Calculated properties

1. SiO2 on the polar faces of GaN, Si atom (bonded to 2 O at 1.59 Å, 1 N at 1.82 Å and 1 Si at 2.37 Å; 1.3 Å from the defect's centre; 1.1 Å into the amorphous SiO2 from the interface at the N face (000-1) of GaN) at an O vacancy (charge 0; 1.3 Å into the amorphous SiO2 from the interface at the N face (000-1) of GaN) in a stack: PBEsol ΔSCF on HSE06 geometries (remark: atoms' shifts narrowly missed their lab check; one small model of the interface; the frozen core made Si's shifts 12% too large in test molecules) change in the same atom's Si 2p binding energy on introducing the defect -0.52 eV, Si 2p core-level shift in the initial-state approximation, with respect to the same atom in the absence of the defect -0.14 eV, screening part of the defect-induced Si 2p core-level shift (same atom, with vs. without the defect) -0.38 eV
2. nitrided SiO2 on Si(001), Si atom (bonded to 1 H at 1.52 Å, 1 O at 1.65 Å and 2 Si at 2.33 to 2.34 Å; bonded to the added H; 1.3 Å into the Si from the interface) at a regular Si-Si bond with added H and OH (charge 0; 1.0 Å into the Si from the interface) in a stack: r2SCAN ΔSCF on HSE06 geometries (remark: atoms' shifts narrowly missed their lab check; one small model of the interface; the frozen core made Si's shifts 12% too large in test molecules) ΔE_B(Si 2p) referenced to the mean E_B inside the Si without the defect 1.23 eV
3. HfO2/SiO2 on Si(001), Si atom (bonded to 4 O at 1.60 to 1.63 Å; bonded to the added O; 1.7 Å into the amorphous SiO2 from the SiO2/HfO2 interface nearest the channel's upper face) at interstitial O (charge -2; 3.1 Å into the amorphous SiO2 from the SiO2/HfO2 interface nearest the channel's upper face) in a stack: r2SCAN ΔSCF on HSE06 geometries (remark: atoms' shifts narrowly missed their lab check; one small model of the interface; includes a wider rearrangement of the stack; atoms move off their sites; the frozen core made Si's shifts 12% too large in test molecules; includes this model's interface dipole) ΔE_B(Si 2p) referenced to the mean E_B inside the Si without the defect 2.89 eV
4. Si2N2O on Si(001), Si atom (bonded to 1 O at 1.67 Å and 3 N at 1.69 to 1.71 Å; 1.6 Å from the defect's centre; 1.4 Å into the amorphous Si2N2O from the interface) at an N vacancy (charge +1; 0.7 Å into the amorphous Si2N2O from the interface) in a stack: HSE06 ΔSCF (remark: atoms' shifts narrowly missed their lab check; one small model of the interface; atoms move off their sites; the frozen core made Si's shifts 12% too large in test molecules; includes this model's interface dipole) ΔE_B(Si 2p) referenced to the mean E_B inside the Si without the defect 2.66 eV
5. SiO2/4H-SiC(11-20) stack, Si atom (bonded to 2 O at 1.62 Å and 2 C at 1.78 to 1.91 Å; 2.6 Å from the defect's centre; 0.2 Å into the amorphous SiO2 from the interface) at Si on C's site (charge 0; 2.0 Å into the 4H-SiC from the interface) in a stack: PBEsol ΔSCF on HSE06 geometries (remark: atoms' shifts narrowly missed their lab check; one small model of the interface; the frozen core made Si's shifts 12% too large in test molecules) change in the same atom's Si 2p binding energy on introducing the defect 0.13 eV, Si 2p core-level shift in the initial-state approximation, with respect to the same atom in the absence of the defect -0.09 eV, screening part of the defect-induced Si 2p core-level shift (same atom, with vs. without the defect) 0.22 eV
6. SiO2/strained-Si0.75Ge0.25(001) (in-plane lattice constant of Si), Si atom (bonded to 3 O at 1.61 to 1.65 Å and 1 Si at 2.52 Å; 1.3 Å from the defect's centre; 5.6 Å into the amorphous SiO2 from the other interface) at an O vacancy (charge 0; 5.6 Å into the amorphous SiO2 from the interface) in a stack: HSE06 ΔSCF (remark: atoms' shifts narrowly missed their lab check; one small model of the interface; the alloy is an ordered stand-in; the frozen core made Si's shifts 12% too large in test molecules; includes this model's interface dipole) Si 2p binding energy minus its average over interior sites of the Si0.75Ge0.25 without the defect 3.71 eV
7. Si3N4 capped with SiO2, Si atom (bonded to 1 O at 1.65 Å, 2 N at 1.72 to 1.73 Å and 1 Si at 2.30 Å; 1.4 Å from the defect's centre; 1.2 Å into the amorphous Si3N4 from the interface) at an O vacancy (charge 0; 0.2 Å into the amorphous SiO2 from the interface) in a stack: r2SCAN ΔSCF on HSE06 geometries (remark: atoms' shifts narrowly missed their lab check; one small model of the interface; the frozen core made Si's shifts 12% too large in test molecules) E_B − ⟨E_B⟩ for Si 2p (average taken inside the amorphous Si3N4 without the defect) -0.37 eV
8. Si4O5N2-covered Si(001), Si atom (bonded to 4 Si at 2.34 to 2.37 Å; 2.6 Å from the defect's centre; 7.5 Å into the Si from the other interface) at interstitial H (charge -1; 7.9 Å into the Si from the interface) in a stack: r2SCAN ΔSCF on HSE06 geometries (remark: atoms' shifts narrowly missed their lab check; one small model of the interface; the frozen core made Si's shifts 12% too large in test molecules) change in the same atom's Si 2p binding energy on introducing the defect -0.60 eV
9. a-SiO2/a-InGaZnO4 stack, Si atom (bonded to 3 O at 1.61 to 1.65 Å and 1 S at 2.13 Å; bonded to the added S; 0.2 Å into the amorphous SiO2 from the interface) at an O vacancy with added S (charge 0; 0.7 Å into the amorphous InGaZnO4 from the interface) in a stack: r2SCAN ΔSCF on HSE06 geometries (remark: atoms' shifts narrowly missed their lab check; one small model of the interface; the frozen core made Si's shifts 12% too large in test molecules) E_B − ⟨E_B⟩ for Si 2p (average taken inside the amorphous SiO2 without the defect) -0.77 eV
10. HfO2/SiO2 on Si0.75Ge0.25(001) strained to Si, Si atom (bonded to 1 H at 1.49 Å, 2 Si at 2.35 to 2.36 Å and 1 Ge at 2.40 Å; bonded to the added H; 1.5 Å into the Si0.75Ge0.25 from the Si0.75Ge0.25/SiO2 interface at the channel's upper face) at a Si vacancy with added H (charge 0; spin moment 1 μB; 2.7 Å into the Si0.75Ge0.25 from the Si0.75Ge0.25/SiO2 interface at the channel's upper face) in a stack: PBEsol ΔSCF on HSE06 geometries (remark: atoms' shifts narrowly missed their lab check; one small model of the interface; the alloy is an ordered stand-in; the mean of any spin-split line; the frozen core made Si's shifts 12% too large in test molecules) Si 2p binding energy minus its average over interior sites of the Si0.75Ge0.25 without the defect -0.18 eV
11. HfO2/SiO2 on s-Si0.5Ge0.5(001) (pseudomorphic to Si), Si atom (bonded to 1 O at 1.70 Å, 1 Si at 2.42 Å and 1 Ge at 2.47 Å; 0.0 Å from the defect's centre; at the Si0.5Ge0.5/SiO2 interface at the channel's lower face) at a Si dangling bond (backed by one Ge, one O and one Si) (charge -1; at the Si0.5Ge0.5/SiO2 interface at the channel's lower face) in a stack: r2SCAN ΔSCF on HSE06 geometries (remark: atoms' shifts narrowly missed their lab check; one small model of the interface; the alloy is an ordered stand-in; the frozen core made Si's shifts 12% too large in test molecules) change in the same atom's Si 2p binding energy on introducing the defect -1.48 eV
12. a-Hf0.5Zr0.5O2/a-SiO2 stack, Si atom (bonded to 4 O at 1.59 to 1.71 Å; 2.1 Å from the defect's centre; 1.7 Å into the amorphous SiO2 from the interface) at an O vacancy (charge +2; 0.3 Å into the amorphous Hf0.5Zr0.5O2 from the interface) in a stack: PBEsol ΔSCF on HSE06 geometries (remark: atoms' shifts narrowly missed their lab check; one small model of the interface; includes a wider rearrangement of the stack; atoms move off their sites; the frozen core made Si's shifts 12% too large in test molecules) E_B − ⟨E_B⟩ for Si 2p (average taken inside the amorphous SiO2 without the defect) 1.31 eV, Si 2p binding energy shift due to initial-state effects, relative to the line averaged over the interior of the amorphous SiO2 before the defect is introduced 1.49 eV, total minus initial-state Si 2p BE shift, both measured from the mean line inside the amorphous SiO2 with the defect absent -0.18 eV
13. a-HfO2/a-SiO2 stack, Si atom (bonded to 4 O at 1.58 to 1.72 Å; 4.2 Å from the defect's centre; 0.9 Å into the amorphous SiO2 from the interface) at interstitial H (charge +1; 0.9 Å into the amorphous SiO2 from the interface) in a stack: r2SCAN ΔSCF on HSE06 geometries (remark: atoms' shifts narrowly missed their lab check; one small model of the interface; the frozen core made Si's shifts 12% too large in test molecules) E_B − ⟨E_B⟩ for Si 2p (average taken inside the amorphous SiO2 without the defect) -0.10 eV
14. Hf0.5Zr0.5O2/SiO2 gate stack on Si(001), Si atom (bonded to 1 H at 1.72 Å and 4 Si at 2.33 to 2.52 Å; bonded to the added H; 7.4 Å into the Si from the Si/SiO2 interface at the channel's upper face) at interstitial H (charge -1; 7.4 Å into the Si from the Si/SiO2 interface at the channel's lower face) in a stack: PBEsol ΔSCF on HSE06 geometries (remark: atoms' shifts narrowly missed their lab check; one small model of the interface; the frozen core made Si's shifts 12% too large in test molecules) change in the same atom's Si 2p binding energy on introducing the defect -0.39 eV, Si 2p core-level shift in the initial-state approximation, with respect to the same atom in the absence of the defect -0.40 eV, screening part of the defect-induced Si 2p core-level shift (same atom, with vs. without the defect) 0.01 eV
15. W(110)/amorphous SiO2/W(110) with an excess of 1.8 O atoms nm⁻², Si atom (bonded to 3 O at 1.65 to 1.70 Å and 2 W at 2.61 to 3.08 Å; 1.1 Å from the defect's centre; 2.4 Å into the amorphous SiO2 from the electrode's outer plane) at an O vacancy (1.7 Å into the amorphous SiO2 from the electrode's outer plane) in a stack: r2SCAN ΔSCF (remark: atoms' shifts narrowly missed their lab check; one small model of the interface; the stack has a lower, rebuilt form; the frozen core made Si's shifts 12% too large in test molecules) change in the same atom's Si 2p binding energy on introducing the defect -1.31 eV
16. α-aluminum oxide (R-3c, No. 167), complex formed by a substitutional silicon impurity at the aluminum site and a substitutional yttrium impurity at the aluminum site (Si_Al–Y_Al), charge -1, atom: Si with 3 O at 1.76 Å, part of the defect: PBEsol ΔSCF on r2SCAN geometries (remark: such values missed their lab check; the frozen core may make Si's shifts 10 to 20% too large) Si 2p binding energy minus that of silicon substituting for aluminum in charge state +1 -3.56 eV